First-principles data

Crystal  Symmetry  Method  Result
RbBi4S6  Cmcm, No. 63  r2SCAN+rVV10  Rb 4p PDOS per atom integrated over occupied states 6.0; centre of gravity of the occupied Rb 4p states with respect to the Fermi energy -11.47 eV; Bi 6s PDOS per atom integrated over occupied states 1.9; centre of gravity of the occupied Bi 6s states with respect to the Fermi energy -11.41 eV; Bi 6p PDOS per atom integrated over occupied states 2.3; S 3p PDOS per atom integrated over occupied states 4.7
MnCo2  I4/mmm, No. 139  DFT (r2SCAN)  spontaneous magnetization 2.35 T; electron spin polarisation at εF -23 %
LiZnPS4 (lithium zinc thiophosphate)  I-4, No. 82  r2SCAN shifted to the HSE06 gap  direct optical absorption onset E_onset at 1 μm⁻¹ 4.32 eV; theoretical onset–gap separation (E_onset − E_gap) 0.47 eV; direct optical absorption onset E_onset at 10 μm⁻¹ 5.02 eV; direct absorption coefficient at 589 nm 0.00 per μm; photovoltaic efficiency limit of a 0.5 μm film from direct optical transitions 0.0 %
CrCoB3  Cmcm  DFT (r2SCAN)  average Cr Bader charge 1.13 e; average Co Bader charge 0.26 e; average B Bader charge -0.46 e
Tl3Ac2UTe6  C2/m, No. 12  hybrid DFT (HSE06)  theoretical smallest valence-to-conduction band separation at the same k-point 1.77 eV
Sc2Zr2Rh3  R-3m  DFT (r2SCAN)  zz component of the Sc electric-field-gradient tensor in its principal axis system -3.58 ×10²¹ V/m²; quadrupole asymmetry parameter for scandium 0.00; magnitude of the Sc quadrupole coupling constant 19.0 MHz; highest-frequency Sc NQR line 4.08 MHz; zz component of the Zr electric-field-gradient tensor in its principal axis system 6.10 ×10²¹ V/m²; quadrupole asymmetry parameter for zirconium 0.00
ordered Cs1.5Na0.5AgH3  P-3m1, No. 164  DFT (r2SCAN)  in-plane electron effective mass m*ab 0.99 m_e; electron effective mass along c 19 m_e
ZrRhPdCu  Pmmm, No. 47  DFT (r2SCAN)  stiffness coefficient c11 279 GPa; stiffness coefficient c12 164 GPa; stiffness coefficient c13 139 GPa; stiffness coefficient c22 268 GPa; stiffness coefficient c23 132 GPa; stiffness coefficient c33 263 GPa